First-principles data

With r²SCAN, we obtain for an In atom (with a share of the trapped electrons; neighbours O at 2.14, 2.29 and 2.37 Å; H at 2.16 Å; nearest metal In at 2.96 Å; 1.62 Å from the defect) at an O vacancy holding one H (charge -1; as H on metal; the missing O was bonded to 3 In; nearest metals In at 1.6 Å, In at 2.1 Å, In at 2.2 Å, Ga at 2.9 Å and Ga at 3.5 Å) in amorphous InGaZnO4 (cooled at 3 K/ps) (remark: such values missed their lab check, which had only other elements; a learned potential made the glass; metals trap two of the electrons, and in HSE06 such forms are almost never as stable as charge +1) a ¹¹⁵In nuclear quadrupole coupling constant (C_Q) of -406 MHz and a quadrupolar asymmetry parameter ηQ of 0.39.